DFT results

Q: What does HSE06 hybrid DFT give for the (101) surface of Ba5Mg4In4 (C2/m) (9.4 Å film) (remark: doubtful: it includes the strain energy of another functional's geometry)?
A: The surface formation energy is 0.42 J m⁻².

Task: estimate the r2SCAN+D3(BJ)-ATM result for the (001) surface plane of VSiO$_{3}$ (C2/c) (d$_{slab}$ = 5.0 Å) (remark: not the ground state).
Answer: largest single-site spin moment (m$_{max}$) 2.007 μB

Q: What does r2SCAN+rVV10 give for Hf substituting for Sc (site 2 of 3) in YSc5N6 (P4/mmm) (1 in 20) (remark: doubtful)?
A: The substitution energy E$_{sub}$ is -0.55 eV.

Q: What does optB88-vdW give for a tin atom occupying a gallium lattice site (SnGa) in Sc$_{4}$RuCu$_{2}$Ga (R$\bar{3}$m) (1 of 4 replaced)?
A: The density of states within about 0.4 eV of the Fermi energy is 0.621 states/eV per atom.

Task: estimate the MEAM (force field) result for the (100) surface plane of MoPd$_{3}$ (I4/mmm) (d$_{slab}$ = 7.7 Å).
Answer: surface formation energy 1.90 J m⁻²

Task: estimate the HSE06 hybrid DFT result for Ni substituting for Zn in VZn3Ga3 (R-3m) (1 in 12).
Answer: density of states within about 0.4 eV of the Fermi energy 0.201 states/eV per atom

Task: estimate the r2SCAN meta-GGA result for the (010) surface plane of Be$_{2}$ZnSe$_{3}$ (Cc) (d$_{slab}$ = 5.6 Å).
Answer: calculated lowest direct bandgap 2.670 eV

Task: estimate the DFT (PBEsol) result for V5Co8 (R-3m).
Answer: density of states within about 0.4 eV of the Fermi energy 1.170 states/eV per atom, spin polarization near E$_{F}$ -18.04 %, Voigt–Reuss–Hill shear modulus 123.2 GPa, E$_{VRH}$ 316.6 GPa, elastic modulus C$_{11}$ 442.8 GPa and elastic modulus C$_{12}$ 163.6 GPa

Task: estimate the AM05 result for a lead atom occupying an indium lattice site (PbIn) in La$_{3}$RhIn$_{3}$Si$_{2}$ (P31m) (1 of 9 replaced).
Answer: density of states within about 0.4 eV of the Fermi energy 0.488 states/eV per atom

Task: estimate the r2SCAN meta-GGA result for a silver atom occupying a copper lattice site (AgCu) in CoCuF$_{6}$ (C2/m) (1 of 4 replaced) (remark: doubtful: the cells may be in different spin or electronic states, so their differences needn't come from the stated change).
Answer: net spin magnetisation per cell 20 μB

Task: estimate the DFT-LDA result for a titanium atom occupying a bismuth lattice site (TiBi) (next to 3 Bi) in Bi$_{3}$Te$_{2}$S (P$\bar{3}$m1) (1 of 18 replaced) (remark: doubtful).
Answer: net spin magnetisation per cell 0.000 μB and largest single-site spin moment (m$_{max}$) 0.000 μB

Q: What does HSE06 hybrid DFT give for the (010) surface plane of ordered GaP$_{0.8}$Sb$_{0.2}$ (Cm) (d$_{slab}$ = 7.9 Å)?
A: The surface formation energy is 0.70 J m⁻².